Calculated properties

When the point defect Bᵢ in orthorhombic Ba₄Nb₁₄O₂₃ in Cmmm is calculated with r²SCAN, the binding energy of a single interstitial B atom is 0.08 eV, the ΔV on adding one B atom is 9.6 Å³ and the B-induced change in net cell magnetic moment (one atom added) is 0.00 μ_B.

We ran r²SCAN on interstitial B in La2AgIn8 in P4/mmm and found that its binding energy of a single interstitial B atom is -1.93 eV, its ΔV on adding one B atom is 3.4 Å³ and its B-induced change in net cell magnetic moment (one atom added) is 0.00 μ_B.

We ran r²SCAN on the point defect Bᵢ in orthorhombic Nb₃C in Pmmn and found that its binding energy of a single interstitial B atom is -0.10 eV, its ΔV on adding one B atom is 8.9 Å³ and its B-induced change in net cell magnetic moment (one atom added) is 0.00 μ_B.

When the point defect Bᵢ in orthorhombic Sc₃Sb₂Te in Immm is calculated with r2SCAN+rVV10, the binding energy of a single interstitial B atom is -2.41 eV, the ΔV on adding one B atom is 7.5 Å³ and the B-induced change in net cell magnetic moment (one atom added) is 0.00 μ_B.

When interstitial B in ScHf5 in P-62m is calculated with r²SCAN, the binding energy of a single interstitial B atom is 0.21 eV, the ΔV on adding one B atom is 11.5 Å³ and the B-induced change in net cell magnetic moment (one atom added) is 0.00 μ_B.

When interstitial B in beta-Si3N4 in P63/m is calculated with r²SCAN (remark: with the framework broken), the binding energy of a single interstitial B atom is -5.70 eV.

When the point defect Bᵢ in cubic Fe₇Co in Im3̄m is calculated with r²SCAN, the binding energy of a single interstitial B atom is -0.90 eV, the ΔV on adding one B atom is 6.7 Å³ and the B-induced change in net cell magnetic moment (one atom added) is -1.47 μ_B.

When the point defect Bᵢ in tetragonal Ta₄N₅ in I4/m is calculated with r²SCAN, the binding energy of a single interstitial B atom is -3.09 eV, the ΔV on adding one B atom is 4.3 Å³ and the B-induced change in net cell magnetic moment (one atom added) is 0.00 μ_B.

When the point defect Bᵢ in monoclinic Mg₁₇GaAl₁₁ in Cm is calculated with r²SCAN, the binding energy of a single interstitial B atom is -0.95 eV, the ΔV on adding one B atom is 3.9 Å³ and the B-induced change in net cell magnetic moment (one atom added) is 0.00 μ_B.

We ran r²SCAN on the point defect Bᵢ in tetragonal Pt₈Ga in I4/mmm and found that its binding energy of a single interstitial B atom is 0.20 eV, its ΔV on adding one B atom is 10.1 Å³ and its B-induced change in net cell magnetic moment (one atom added) is 0.00 μ_B.

When interstitial B in MgAl6O10 in Cm is calculated with r²SCAN (remark: may include the filling of a band), the binding energy of a single interstitial B atom is -8.44 eV.

We ran r²SCAN on the point defect Bᵢ in orthorhombic MgSnN₂ (magnesium tin nitride) in Pna2₁ (remark: may include the filling of a band) and found that its binding energy of a single interstitial B atom is -2.44 eV.

We ran GGA-PBEsol on interstitial B in ScO in Pmmn and found that its binding energy of a single interstitial B atom is -1.16 eV, its ΔV on adding one B atom is 6.2 Å³ and its B-induced change in net cell magnetic moment (one atom added) is 0.00 μ_B.

We ran r²SCAN on interstitial B in NiCu15 in P-6m2 and found that its binding energy of a single interstitial B atom is -0.96 eV, its ΔV on adding one B atom is 10.1 Å³ and its B-induced change in net cell magnetic moment (one atom added) is 0.00 μ_B.

When the point defect Bᵢ in orthorhombic NbIrGe in Pnma is calculated with r²SCAN, the binding energy of a single interstitial B atom is -0.97 eV, the ΔV on adding one B atom is 7.2 Å³ and the B-induced change in net cell magnetic moment (one atom added) is 0.00 μ_B.

When the point defect Bᵢ in monoclinic Re₂RhPt₈ in C2/m is calculated with r²SCAN, the binding energy of a single interstitial B atom is 0.30 eV, the ΔV on adding one B atom is 8.9 Å³ and the B-induced change in net cell magnetic moment (one atom added) is 0.00 μ_B.

We ran r2SCAN+rVV10 on the point defect Bᵢ in rhombohedral ordered Hg₀.₅Cd₀.₅Te in R3m and found that its binding energy of a single interstitial B atom is -2.96 eV, its ΔV on adding one B atom is 4.6 Å³ and its B-induced change in net cell magnetic moment (one atom added) is 0.00 μ_B.

We ran r²SCAN on the point defect Bᵢ in orthorhombic CoB (cobalt monoboride) in Pnma and found that its binding energy of a single interstitial B atom is -2.88 eV, its ΔV on adding one B atom is 9.0 Å³ and its B-induced change in net cell magnetic moment (one atom added) is 0.00 μ_B.

We ran r²SCAN on the point defect Bᵢ in orthorhombic Pd₅Al₂Si in Pbam and found that its binding energy of a single interstitial B atom is -1.73 eV, its ΔV on adding one B atom is 14.5 Å³ and its B-induced change in net cell magnetic moment (one atom added) is 0.00 μ_B.

We ran r2SCAN+rVV10 on interstitial B in VTe4 in P4/mcc and found that its binding energy of a single interstitial B atom is -2.18 eV, its ΔV on adding one B atom is 4.8 Å³ and its B-induced change in net cell magnetic moment (one atom added) is 1.26 μ_B.

When the point defect Bᵢ in perovskite SrBiO₃ is calculated with r²SCAN, the binding energy of a single interstitial B atom is 3.67 eV, the ΔV on adding one B atom is 32.2 Å³ and the B-induced change in net cell magnetic moment (one atom added) is 0.99 μ_B.

When the point defect Bᵢ in hexagonal ScZrN in P6̄m2 is calculated with r²SCAN, the binding energy of a single interstitial B atom is 0.62 eV, the ΔV on adding one B atom is 9.9 Å³ and the B-induced change in net cell magnetic moment (one atom added) is 1.1 μ_B.

We ran r²SCAN on interstitial B in V3N2 in R-3c and found that its binding energy of a single interstitial B atom is -1.20 eV, its ΔV on adding one B atom is 5.2 Å³ and its B-induced change in net cell magnetic moment (one atom added) is 0.00 μ_B.

We ran r²SCAN on interstitial B in Ti4Ta2C5 in C2/m and found that its binding energy of a single interstitial B atom is 0.33 eV, its ΔV on adding one B atom is 2.1 Å³ and its B-induced change in net cell magnetic moment (one atom added) is 0.00 μ_B.